CoRu2Al3 (P-3m1) / DFT (PBEsol) / direction-averaged Drude plasma frequency: 5.500 eV / Drude plasma frequency for light polarized in the basal plane: 5.579 eV / Drude plasma frequency for light polarized along c: 5.339 eV / mean ρ_0 × λ over crystal directions: 8.603 10⁻¹⁶ Ω m² / basal-plane ρλ: 8.765 10⁻¹⁶ Ω m² / c-axis resistivity–mean free path product: 8.298 10⁻¹⁶ Ω m²
KSbO2 (C2/c), (001) surface, film thickness 9.2 Å / hybrid DFT (HSE06) / ionization potential: 5.15 eV
hcp copper, (0001) surface, film thickness 10.6 Å / PBE+D3(BJ) / vacuum work function: 4.81 eV; vs observed: Cu (phase not stated): work function = 4.65 eV (clean surface in vacuum)
In2Te2S (Cm), (010) surface, film thickness 6.4 Å / DFT (LDA) / ionization potential: 5.40 eV